DFT results

| Crystal | Space group | System | Theory | Remark | Result |
|---|---|---|---|---|---|
| trigonal TaWN2(11-20) surface | #156 | 6.0 Å film | DFT (r2SCAN) | doubtful: the cells may differ in a second way, such as a distortion that only some of them made, so their differences needn't come from the stated change | near-Fermi-level density of states (DOS, window half-width ≈ 0.2 eV) 0.377 states/eV per atom |
| tetragonal Ba8Bi5Te | #82 | P_Bi (site 2 of 2), 1 in 10 | DFT (r2SCAN) | - | substitutional energy 0.13 eV |
| tetragonal HfNiAl5 | #123 | Ti_Hf, 1 in 4 | hybrid DFT (HSE06) | - | near-Fermi-level density of states (DOS, window half-width ≈ 0.4 eV) 0.314 states/eV per atom |
| Sc3FeAg2 | Cmmm | - | DFT (r2SCAN) | - | density 6.179 g/cm^3; mean nearest-neighbour (NN) spacing 2.768 Å; a 4.641 Å; lattice constant b 13.82 Å; lattice constant c 6.813 Å; average distance from Fe to its 8 nearest neighbors 2.755 Å |
| orthorhombic Ti5Pt5Ge2Si3 | #44 | - | DFT (PBEsol) | - | Voigt–Reuss–Hill shear modulus 69.86 GPa; modulus of elasticity (Hill average) 184.9 GPa; ν_VRH 0.323 |
| orthorhombic RhPd5(010) surface | #65 | 11.6 Å film | HISS | - | electron work function 5.05 eV |
| hexagonal CaLa3Te4 | #194 | - | DFT (PBEsol) | - | near-Fermi-level density of states (DOS, window half-width ≈ 0.4 eV) 0.580 states/eV per atom; Voigt–Reuss–Hill shear modulus 20.16 GPa; modulus of elasticity (Hill average) 53.75 GPa; stiffness matrix element C11 69.97 GPa; stiffness matrix element C12 39.40 GPa; stiffness matrix element C13 48.11 GPa |
| tetragonal Mg3Sc4Rh(110) surface | #123 | 4.6 Å film | r2SCAN+D3(BJ)-ATM | - | electron work function 3.28 eV |
| monoclinic Pd4CuIn(110) surface | #12 | 10.4 Å film | v2-sregTM | - | near-Fermi-level density of states (DOS, window half-width ≈ 0.2 eV) 0.494 states/eV per atom |
| PdCu7 | Fm-3m | Ag substituting for Pd, 1 in 4 | DFT (LDA) | - | near-Fermi-level density of states (DOS, window half-width ≈ 0.4 eV) 0.283 states/eV per atom |
| cubic Rh2NiSn(110) surface | #225 | 4.3 Å film | PBEsol+SOC | - | electron work function 4.75 eV |
| orthorhombic YScIr(010) surface | #62 | 12.7 Å film | hybrid DFT (HSE06) | - | computed VBM–CBM gap 0.00 eV |
| Hf4IrZn3 | Pmmm | neutral Hf vacancy (next to 8 Zn), 32-atom cell | MS-B86bl | - | near-Fermi-level density of states (DOS, window half-width ≈ 0.4 eV) 0.546 states/eV per atom |
| triclinic V9Te5Se3 | #1 | - | DFT (PBEsol) | - | density 6.924 g/cm^3; mean nearest-neighbour (NN) spacing 2.516 Å; a 6.927 Å; lattice constant b 6.964 Å; lattice constant c 7.116 Å; average distance from Se to its 5 nearest neighbors 2.538 Å |
| hexagonal Ti4C2SbP | #187 | V_P⁰, 32-atom cell | MS-PBEl | - | near-Fermi-level density of states (DOS, window half-width ≈ 0.4 eV) 0.512 states/eV per atom |
| Lu2S2Te | Immm | (010) surface, 10.4 Å film | DFT (r2SCAN) | - | computed VBM–CBM gap 2.37 eV |